Simulation summary

Within r²SCAN-D4//ωB97X-D3(BJ), the gas-phase dissociative ionization e⁻ + CaH → Ca⁺ + H + 2 e⁻ (remark: not checked against measurements) is found to have a thermochemical reaction threshold ΔE(0 K) of 7.88 eV.
Within r²SCAN-D4//ωB97X-D3(BJ), the gas-phase dissociative ionization e⁻ + Zr(MeCp)Me(OMe) → Zr(MeCp)(OMe)⁺ + CH3 + 2 e⁻ (remark: not checked against measurements) is found to have a thermochemical reaction threshold ΔE(0 K) of 8.49 eV.
Within B2GP-PLYP-D3(BJ)//ωB97X-D3(BJ), the gas-phase dissociative ionization e⁻ + SbF2Br → SbFBr + F⁺ + 2 e⁻ (remark: not checked against measurements) is found to have a thermochemical reaction threshold ΔE(0 K) of 22.08 eV.
Within PBE0-D3(BJ)//ωB97X-D3(BJ), gas-phase negative ion formation via e⁻ + MoO2F → MoO2 + F⁻ (remark: not checked against measurements) is found to have a thermochemical reaction threshold ΔE(0 K) of 2.52 eV.
Within PBE0-D3(BJ)//ωB97X-D3(BJ), the gas-phase dissociative ionization e⁻ + GeF3(NH2) → GeF2(NH2) + F⁺ + 2 e⁻ (remark: not checked against measurements) is found to have a thermochemical reaction threshold ΔE(0 K) of 22.59 eV.
Within r²SCAN-D4//ωB97X-D3(BJ), PtBr2⁻ formation from gaseous PtBr2(CO) by electron-induced dipolar dissociation with loss of CO⁺ (remark: not checked against measurements) is found to have a thermochemical reaction threshold ΔE(0 K) of 12.41 eV.
Within B2GP-PLYP-D3(BJ)//ωB97X-D3(BJ), the TeBr + H⁺ + 2e⁻ channel in the electron ionization of gas-phase TeHBr (remark: not checked against measurements) is found to have a thermochemical reaction threshold ΔE(0 K) of 16.03 eV.
the gas-phase dissociative ionization e⁻ + GaMe(NHtBu) → Ga(NHtBu)⁺ + CH3 + 2 e⁻ was studied in B2GP-PLYP-D3(BJ)//ωB97X-D3(BJ) (remark: not checked against measurements), where its thermochemical reaction threshold ΔE(0 K) equals 8.78 eV.
the gas-phase dissociative electron attachment e⁻ + MeCH=NH → CH2CHNH + H⁻ (parent molecule: ethanimine) was studied in r²SCAN-D4//ωB97X-D3(BJ) (remark: not checked against measurements), where its thermochemical reaction threshold ΔE(0 K) equals 2.96 eV.
Within ωB97M-V//ωB97X-D3(BJ), the gas-phase dissociative electron attachment e⁻ + Ta(NtBu)Br2 → TaBr2 + NtBu⁻ (remark: not checked against measurements; a ground state's spin is unsure) is found to have a thermochemical reaction threshold ΔE(0 K) of 5.89 eV.
the gas-phase dissociative electron attachment e⁻ + SiH3(OSiMe3) → SiH2(OSiMe3)⁻ + H was studied in B2GP-PLYP-D3(BJ)//ωB97X-D3(BJ) (remark: not checked against measurements), where its thermochemical reaction threshold ΔE(0 K) equals 2.67 eV.
Within PBE0-D3(BJ)//ωB97X-D3(BJ), the gas-phase dissociative electron attachment e⁻ + TiCl2(OtBu) → TiCl2 + OtBu⁻ (remark: not checked against measurements) is found to have a thermochemical reaction threshold ΔE(0 K) of 2.91 eV.